Cd2SSe (P3m1), (11-20) facet, 6.4 Å thick by PBE => surface energy 0.3 J/m2
zincblende indium(III) phosphide, (110) facet, 4.2 Å thick by PBE => electron affinity 3.6 eV [experimental value: electron affinity 4.38 eV (single crystal, (110) face, photoelectric threshold minus gap)]
Si3GeO8 (C2) by PBE => formation energy -2.5 eV/atom
AlBN2 (P3m1), (11-20) facet, 4.3 Å thick by HSE06 => electron affinity 2.5 eV
diamond-cubic Ge (Fd-3m), (111) surface, 16.4 Å film, hydrogen-capped by PBE+D3(BJ) => electron affinity 4.1 eV
Cu3LaBa2O6 (P4/mmm), Rb incorporated on the Ba sublattice (RbBa), substitution level 1/4 by PET-OMat-S (machine-learned potential) => substitution energy 3.3 eV
AlIn2PSb2 (Imm2), (010) facet, 6.6 Å thick by PBE => work function 4.6 eV
gallium(II) chloride (Pnna), (001) facet, 4.7 Å thick by WC => electron affinity 2.5 eV
Ga6P3Sb2As (C2), (100) facet, 6.1 Å thick by PBE+D3(BJ) => calculated band gap 0.5 eV
MoHfC (P3m1), (11-20) facet, 6.3 Å thick by PET-OMat-S (machine-learned potential) => surface energy 2.6 J/m2
Pb3Cd2Te5 (C2/m) by PET-OMAD-S (machine-learned potential) => volume 31 Å³/atom
TiZrSrBaO6 (Pmmm) by PBE+U => volume 14 Å³/atom
Ga4P3N (P-43m), Si incorporated on the N sublattice (SiN), substitution level 1/4 by PBEsol (remark: doubtful: it includes the strain energy of another functional's geometry) => substitution energy 0.6 eV
CaSrPBr, thin (110)-oriented layer, ~9 Å thick, indexed on the ordered crystal's axes by PBEsol => electron affinity 2.8 eV
Li5SbO5 (C2/m), neutral H interstitial, 44-atom cell, from the pure elements by r2SCAN (remark: doubtful: it includes the strain energy of another functional's geometry) => formation energy 2.3 eV
Hf2CN (P4/mmm), (110) facet, 6.9 Å thick by r2SCAN (remark: doubtful: it includes the strain energy of another functional's geometry) => surface energy 1.8 J/m2